Q: What does DFT (PBE) give for ilmenite cadmium metastannate(0001) surface (20.0 Å slab)?
A: The conduction band minimum below the vacuum level is 4.9 eV.